{"compound": "cadmium manganese sulfide CdMnS2", "space_group": "Cm", "system": "-2.4% [010] uniaxial strain", "experimental value": "unstrained Mn0.5Cd0.5S (alloy): optical gap 2.24 eV (powder, direct-gap plot, (αhν)^2, diffuse reflectance Tauc plot)", "method": "hybrid DFT (HSE06)", "calculated energy band gap [eV]": 2.83}
{"compound": "carbon dioxide", "space_group": "P3221", "method": "HSE06@PBE", "calculated energy band gap [eV]": 8.55}
{"compound": "yttrium scandium indium nitride YScInN3", "space_group": "I4mm", "method": "DFT (PBE)", "bulk modulus B [GPa]": 162}
{"compound": "BiSbS2I2", "space_group": "Pmn21", "system": "+1% [100] uniaxial strain", "method": "SevenNet-0+D3(BJ) (machine-learned potential)", "volume [Å3/atom]": 29.5}
{"compound": "cadmium mercury sulfide Cd2HgS3", "space_group": "I-4m2", "method": "DFT (PBEsol)", "volume [Å3/atom]": 25.0}
{"compound": "tin platinum sulfide SnPtS4", "space_group": "P-3m1", "method": "PBE+D3(BJ)", "remark": "without LO-TO splitting", "highest optical phonon frequency at Γ [1/cm]": 348}
{"compound": "CdMg2ZnS3Se", "space_group": "Cm", "system": "-1.2% biaxial strain in the (001) plane", "method": "PBEsol+D3(BJ)", "me* [mₑ]": 0.20}
{"compound": "hafnium chromium carbide HfCr4C5", "space_group": "R-3m", "method": "DFT (PBEsol)", "spin polarisation near the Fermi level [%]": 48.03, "maximum atom-resolved spin moment [Bohr magnetons]": 1.199}
{"compound": "Sn3S2Se4", "space_group": "C2/m", "system": "ordered, space group C2/m, 33% unlike pairs", "method": "PBE+D3(BJ)", "energy per atom referenced to the C2/m-ordered phase with 56% unlike pairs [meV/atom]": -0.751}
{"compound": "Al5GaP3As3", "space_group": "P3m1", "system": "under biaxial strain of +1% in the (0001) plane", "method": "PBEsol+D3(BJ)", "volume [Å3/atom]": 21.5}
{"compound": "gold gallium oxide AuGaO2", "space_group": "P4mm", "method": "PBE+D3(BJ)", "volume [Å3/atom]": 13.2}
{"compound": "indium aluminum sulfide InAlS3", "space_group": "P63/mmc", "method": "PET-OMAD-S (machine-learned potential)", "bulk modulus B [GPa]": 82}
{"compound": "LaYO3", "space_group": "P3m1", "method": "DFT (PBE)", "lowest optical phonon frequency at Γ (imaginary shown as negative) [1/cm]": 112.7}
{"compound": "titanium niobium germanide Ti5Nb5Ge6", "space_group": "Amm2", "method": "DFT (PBEsol)", "density of states N(E) averaged over approximately EF ± 0.4 eV [states/eV per atom]": 0.729}
{"compound": "indium aluminum oxide InAlO3", "space_group": "R32", "method": "PBE+D3(BJ)", "me* [mₑ]": 0.27}
{"compound": "gallium indium nitride GaIn2N3", "space_group": "Cmcm", "method": "vdW-DF-C09", "calculated lowest direct band-gap energy E_dir [eV]": 0.181}